{"compound": "PrOBr", "space_group": "No. 129", "system": "n-type conduction", "method": "r²SCAN + spin-orbit coupling", "Seebeck coefficient at 300 K (doping 1e+18 per cm³) [μV/K]": -658, "Seebeck coefficient at 300 K (doping 1e+19 per cm³) [μV/K]": -461, "Seebeck coefficient at 300 K (doping 1e+20 per cm³) [μV/K]": -273, "Seebeck coefficient at 300 K (doping 1e+21 per cm³) [μV/K]": -108}
{"compound": "copper ruthenium oxide Cu2RuO5", "space_group": "No. 12", "method": "DFT (r2SCAN)", "remark": "has imaginary modes; may be too low, without LO-TO splitting", "highest phonon frequency [cm-1]": 835}
{"compound": "Na3SnSi3O9F", "space_group": "No. 12", "method": "DFT (r2SCAN)", "rms displacement at 298 K (Na, a) [Å]": 0.134, "rms displacement at 298 K (Na, b) [Å]": 0.136, "rms displacement at 298 K (Na, c) [Å]": 0.117, "rms displacement at 298 K (Sn, a) [Å]": 0.067, "rms displacement at 298 K (Sn, b) [Å]": 0.068, "rms displacement at 298 K (Sn, c) [Å]": 0.066}
{"compound": "K2NiF4-type Rb2NiF4", "method": "r²SCAN+U and HSE06", "strongest infrared line [cm-1]": 243, "strongest infrared line's intensity [km/mol]": 349, "total infrared intensity [km/mol]": 1191, "highest polar longitudinal frequency [cm-1]": 450}
{"compound": "TlBiS2", "space_group": "R-3m", "system": "at 300 K", "method": "r²SCAN+rVV10", "frequency below which heat is carried in 100 nm grains (50%) [cm-1]": 46, "frequency below which heat is carried in 100 nm grains (90%) [cm-1]": 168}
{"compound": "BaSe2F10", "space_group": "No. 15", "system": "hole-type charge carriers", "method": "HSE06 + spin-orbit coupling", "Seebeck coefficient at 600 K (doping 1e+18 per cm³) [μV/K]": 799, "Seebeck coefficient at 600 K (doping 1e+19 per cm³) [μV/K]": 601, "Seebeck coefficient at 600 K (doping 1e+20 per cm³) [μV/K]": 402, "Seebeck coefficient at 600 K (doping 1e+21 per cm³) [μV/K]": 201}
{"compound": "Mg2MnO4", "space_group": "Cmmm", "method": "r²SCAN+U", "remark": "without LO-TO splitting", "highest zone-center phonon [cm⁻¹]": 624}
{"compound": "Cs2H6TeO6Cl2", "space_group": "No. 14", "system": "n-type conduction", "method": "r²SCAN + spin-orbit coupling", "Seebeck coefficient at 900 K (doping 1e+18 per cm³) [μV/K]": -617, "Seebeck coefficient at 900 K (doping 1e+19 per cm³) [μV/K]": -419, "Seebeck coefficient at 900 K (doping 1e+20 per cm³) [μV/K]": -226, "Seebeck coefficient at 900 K (doping 1e+21 per cm³) [μV/K]": -54}